We ran B2GP-PLYP-D3(BJ)//ωB97X-D3(BJ) on the gas-phase dissociative ionization e⁻ + Si(CF3)Cl → SiCl⁺ + CF3 + 2 e⁻ (remark: not checked against measurements) and found that its Eth (thermochemical, 0 K) is 10.11 eV. We ran DFT (LDA) on a 3-layer stack of MoSe2 in AbA BcB CbC stacking (sites lettered from the bottom, anions in capitals) (remark: not checked against measurements) and found that its computed VBM–CBM gap is 0.92 eV. We ran r²SCAN+SOC + Boltzmann transport with a constant mean free path on NiAs-type ScTe in P63/mmc (at the r2SCAN equilibrium geometry) (remark: not checked against measurements; without dispersion, so weakly bound layers or chains may lie too far apart) and found that its transverse ordinary magnetoresistance Δρ/ρ0 (three-axis mean, B × mean free path = 100 T·nm) is 1.5 %, its transverse ordinary magnetoresistance Δρ/ρ0 (three-axis mean, B × mean free path = 1000 T·nm) is 35 %, its orbital Δρ/ρ (B ∥ I, three-axis average, Bℓ = 100 T nm) is 0.30 % and its orbital Δρ/ρ (B ∥ I, three-axis average, Bℓ = 1000 T nm) is 7.7 %. We ran B3LYP-D4/C-PCM on the second transition state in the aqueous cleavage of the Si-N bond of Si(NH2)(OH)2-NH2 (a cluster model of silicon nitride) by H3PO4 (3 further explicit waters, etchant at 1 mol/L, associative path; at this point: 2 H transfers) and found that its internuclear distance of the scissile Si–N bond to the leaving group is 1.968 Å and its imaginary frequency magnitude is 1005 cm^-1. When B-substituted Si3Ge (P-4m2, 2.08% of Si atoms replaced, dopant density 7.5×10²⁰ cm⁻³) (ordered alloy, periodic array of neutral dopants, site beside 4 Si, at the undoped r2SCAN lattice, site symmetry -42m, no spin-orbit coupling) is calculated with HSE06 on r²SCAN geometries (remark: this method missed its lab check; another form is close in energy, and other methods may prefer it), the optical m* for p-type carriers is 0.344 m_0 and the unscreened plasma energy ħω_p is 1.74 eV. We ran hybrid DFT (HSE06) on zirconium substituting for magnesium in ordered Mg0.125Zn0.875Se in F-43m (alloy with an ordered atomic arrangement) and found that its closest zirconium–selenium distance, charge state +2 is 2.54 Å, its Zr dopant offset from the lattice site at q = +2 is 0.04 Å, its closest zirconium–selenium distance, charge state +1 is 2.58 Å, its Zr dopant offset from the lattice site at q = +1 is 0.02 Å, its closest zirconium–selenium distance, charge state 0 is 2.61 Å and its Zr dopant offset from the lattice site at q = 0 is 0.01 Å. We ran r²SCAN+rVV10 on polar orthorhombic HfO2 (space group 29) with cation-site Bi at 6.25% and compensating O vacancies on 1.56% of the O sublattice (zero external stress, single Hf30Bi2O63 SQS cell, concerted ferroelectric switching via tetragonal geometry) (remark: the tetragonal structure is distorted) and found that its transition-state cell volume normalised by the number of cation sites is 33.75 Å³ and its computed VBM–CBM gap (at the transition state) is 2.97 eV. We ran PBEsol on HSE06 geometries on silicon substituting for aluminum in wurtzite AlN (charge 0, spin 1/2, about Cs symmetry, nucleus: Al with 4 N at 1.88 to 1.90 Å, 3.15 Å from the atom with the most spin) (remark: this charge is never the stable one; the isotropic part lacks core polarization) and found that its ²⁷Al isotropic hyperfine coupling constant is 72.7 MHz and its axial part b of the aluminum-27 hyperfine interaction (A∥ = A_iso + 2b) is 1.85 MHz. We ran DFT (r2SCAN) on H interstitial near the amorphous HfO2/amorphous InGaZn4O7 interface (5.8 Å deep in the amorphous InGaZn4O7 measured from interface #1, number of bonds: 1 to O for charge +1 e, 1 to In for charge -1 e) (remark: one site in one model; shallow levels aren't counted) and found that its only stable charge state within the gap of amorphous InGaZn4O7 is 1 e. When the reaction O-InMe2* + O → O-InMe(CH2)* + OH (hydrogen abstraction by a radical; following O-H* + InMe3 → O-InMe2* + CH4; the grafted In is bonded to one O and one OH of the surface) on α-cristobalite SiO2(101) with a single-silanol density of 4.9 nm⁻² (simulation box cross-sectional area: 1.63 nm2) is calculated with rev-vdW-DF2//r²SCAN+rVV10 (remark: not checked against measurements; no other adsorption site was searched), the reactant adsorption energy (negative if bound) is -0.56 eV. We ran PBE0-D3(BJ)//ωB97X-D3(BJ) on the electron-induced heterolysis Ba(OH)2 → Ba(OH)⁺ + OH⁻ in the gas phase (remark: not checked against measurements) and found that its Eth (thermochemical, 0 K) is 7.27 eV. We ran PBE0-D3(BJ)//ωB97X-D3(BJ) on the gas-phase dissociative ionization e⁻ + dmp → (CH3)2NCH2CH2⁺ (rearranged) + CH2 + 2 e⁻ (parent molecule: 3-dimethylaminopropyl radical) (remark: not checked against measurements) and found that its Eth (thermochemical, 0 K) is 8.89 eV. We ran transition-state theory on r²SCAN+rVV10 on the reaction Mo(MeCp)(CO)2(NO) → O* + C8H7MoNO2* (Mo(MeCp)(CO)2(NO) = dicarbonyl(methylcyclopentadienyl)(nitrosyl)molybdenum) at a full inhibitor layer of acetylacetone (enol) (bound by Hacac → C5H7O2* + ½ H2; 3.3 per nm²), less one molecule per cell, on bare molybdenum(110) (1.54 nm² slab cell, gas phase at 10 Pa) (remark: not checked against measurements; a spectator ligand has slipped on or left its metal; from a constrained structure, not a true saddle; with estimated vibrations) and found that its log10 of the forward prefactor in s⁻¹ at 250 °C, with the adsorbed state as the initial state is 13.1 and its log10 of the rate constant from the adsorbed state in s⁻¹ at 250 °C is 12.7. We ran PBE0-D3(BJ)//ωB97X-D3(BJ) on gaseous Ge(vinyl) (name: vinylgermanium) (remark: not checked against measurements) and found that its vertical ionization potential is 7.01 eV, its adiabatic IE is 6.86 eV, its electron affinity (vertical) is 0.98 eV, its adiabatic electron affinity (EA_a) is 1.13 eV and its negative-ion vertical detachment energy is 1.12 eV. When gaseous TiH2 is calculated with r²SCAN-D4//PBE0-D3(BJ), the energy of the BS singlet above the triplet is 41.9 kJ mol⁻¹. We ran HSE06-D3(BJ)//r²SCAN+rVV10 on trichloro(cyclopentadienyl)hafnium adsorbed on a full inhibitor layer of acetylacetone (enol) (bound by Hacac + NH2* → C5H7O2* + NH3; 3.4 per nm²) on a-Si3N4 with 4.3 NH2/nm² and 4.3 NH/nm² (1.16 nm² of surface per supercell) (remark: not checked against measurements; one patch of a glass that a learned potential made; the slab has a lower form) and found that its E_ads of the molecule (negative = bound) is -1.17 eV.